According to RPBE on rescaled r2SCAN geometries, P bound to the Cu vacancy in CuAl2 (copper dialuminide) (#140) (P with 2 Cu and 8 Al neighbors, incl. Cu vacancy formation, μ_P from PH3 with H2 as product, μ_Cu from pure Cu) (remark: not checked against measurements) has a solution energy without ZPE correction of 0.91 eV and a solution energy including r2SCAN zero-point energy of 0.72 eV.

At the HSE06 on r2SCAN geometries level, an extra Fe atom in amorphous SiO2 (charge 0, mean over cells' lowest sites) (remark: not checked against measurements; a learned potential made the glass) shows a solution energy relative to a free Fe atom of -0.88 eV.

According to r2SCAN+rVV10 on r2SCAN geometries, an excess In atom in non-crystalline Ta2O5 (q = +1, E_F = E_g/2 above the VBM, average of the lowest-energy sites of all cells) (remark: not checked against measurements; a learned potential made the glass) has a dissolution energy relative to bulk In of -0.76 eV and a solution energy relative to a free In atom of -3.40 eV.

At the PBE0-D3(BJ) on r2SCAN+rVV10 geometries level, one Ne atom in compacted amorphous SiO2 (at one cell's lowest site, centred 3.02 Å from the nearest atom of the undisturbed glass, closest contacts Ne to O 3.03 Å and Ne to O 3.05 Å) (remark: not checked against measurements; the glass is a bond-switching model) shows a dissolution energy (referenced to the free gas, negative if favorable) of -0.10 eV.

According to r2SCAN+rVV10 on r2SCAN geometries, sp²-bonded a-BN with one extra Ga atom (q = +1, E_F = E_g/2 above the VBM, average of the lowest-energy sites of all cells) (remark: not checked against measurements; the glass is a bond-switching model; the glass settled further in some cells) has a dissolution energy relative to bulk Ga of -0.20 eV and a solution energy relative to a free Ga atom of -3.23 eV.

According to r2SCAN+rVV10, one H2 molecule in non-crystalline GeS2 (site of lowest insertion energy in one supercell, nearest atom of the unperturbed glass 3.36 Å from its center, tightest contact H–S 3.13 Å) (remark: not checked against measurements; a learned potential made the glass) has a dissolution energy (referenced to the free gas, negative if favorable) of -0.10 eV and a zero-point correction to the dissolution energy of 0.05 eV.

At the PBEsol on r2SCAN geometries level, substitutional hafnium on the titanium site in TiSi2 (titanium disilicide) (#70) (remark: not checked against measurements) shows a dissolution energy of Hf with elemental bulk Hf and Ti as reference states of 0.39 eV.

According to r2SCAN+rVV10 on rescaled r2SCAN geometries, O bound to the Al vacancy in Mo3Al (#223) (Al vacancy creation plus O insertion beside 4 Mo, chemical potentials set by O2 gas and pure aluminum) (remark: not checked against measurements) has a solution energy without ZPE correction of 1.98 eV and a solution energy including r2SCAN zero-point energy of 2.01 eV.

At the optB86b-vdW on r2SCAN geometries level, Cu on Mo's site in MoSi2 (I4/mmm) (remark: not checked against measurements; may not be converged with the cell's size) shows a dissolution energy of Cu with elemental bulk Cu and Mo as reference states of 3.13 eV.

According to PBEsol on r2SCAN geometries, Ni on N's site in HfN (Fm-3m) (remark: not checked against measurements) has a heat of solution of nickel (references: bulk Ni, N2) of 4.98 eV.

According to DFT-r2SCAN, B trapped at a vacancy of Ti in TiAl3 (I4/mmm) (B next to 5 Al and 3 Ti, host Al displaced off the lattice sites, including the vacancy's formation, B taken from B2H6 with release of H2, removed Ti referred to the pure element) (remark: not checked against measurements; a site further from the vacancy may bind it more) has a solution energy without ZPE correction of 3.70 eV and a zero-point-corrected energy of solution ΔE_sol of 3.32 eV.

According to DD-PBE0 on r2SCAN geometries, an extra Ru atom in amorphous Zn2SiO4 (charge +1, Fermi level at mid-gap, mean over cells' lowest sites) (remark: not checked against measurements; a learned potential made the glass) has a solution energy relative to a free Ru atom of -3.58 eV.